First-principles data

When UIr2Ge2 in #129 is calculated with DFT (PBEsol) (remark: not the ground state), the cell volume per atom is 17.3 Å3/atom. We ran HSE06 hybrid DFT on V2MoFe in #225 (remark: doubtful: it includes the strain energy of another functional's geometry) and found that its enthalpy of formation is 0.14 eV/atom. When ZnVO3(100) surface in #62 (5.1 Å thick) is calculated with r²SCAN+D3(BJ), the largest local magnetic moment (spin contribution) is 0.789 μB. When tantalum incorporated on the yttrium sublattice (next to 12 Si) in Y2RhSi3 in #194 (1 out of 8) is calculated with HSE06 hybrid DFT, the near-Fermi-level density of states (DOS, window half-width ≈ 0.4 eV) is 0.243 states/eV per atom. When tin incorporated on the indium sublattice (next to 6 Ag and 2 In) in Sr3Ag8In3 in #12 (1 out of 6) is calculated with HSE12, the near-Fermi-level density of states (DOS, window half-width ≈ 0.4 eV) is 0.374 states/eV per atom. When La2PdAl6(10-10) surface in #164 (15.7 Å thick) is calculated with HSE06 hybrid DFT, the work function is 3.07 eV. When a neutral vanadium-on-tin antisite (10-fold site) in ZrV6Sn4 in #12 (33-atom simulation cell, with respect to the elemental phases) is calculated with SCAN+rVV10 (remark: doubtful: it includes the strain energy of another functional's geometry), the defect formation energy is 1.87 eV. When MoSn5(100) surface in #140 (10.7 Å thick) is calculated with HSE06 hybrid DFT, the computed electronic band gap is 0.00 eV.